Computed values

Task: estimate the DFT-r2SCAN result for an H atom (neighbours Zn at 1.69 Å (which has 2 O), In at 1.84 Å (5 O); nearest O at 2.84 and 2.90 Å) at an O vacancy holding one H (charge -1; as H on metal; the missing O was bonded to 2 In and 1 Zn; nearest metals Zn at 1.8 Å, In at 2.3 Å, In at 2.3 Å, Ga at 3.2 Å and Ga at 3.7 Å) in a-InGaZnO4 at a low density of 4.75 g/cm³ (remark: such values missed their lab check, which had only other elements; a learned potential made the glass; metals trap two of the electrons, and in HSE06 such forms are almost never as stable as charge +1).
Answer: NQCC C_Q for ²H 0.074 MHz and quadrupolar asymmetry parameter ηQ 0.15